Calculated properties

MgO was studied in HSE06@PBE, where its calculated minimum direct band gap equals 6.237 eV. Experimentally, it has a band gap of 7.5 eV (rocksalt, direct). rhombohedral CdZnSn2O6 (space group R3) was studied in RPBE+D3, where its calculated minimum direct band gap equals 1.302 eV. Within GW (G₀W₀@PBEsol), tetragonal Al5GaN6 (space group P4/mmm) is found to have a calculated minimum direct band gap of 4.887 eV. monoclinic LaCuSTe (space group P21/c) was studied in HSEsol, where its calculated minimum direct band gap equals 1.026 eV.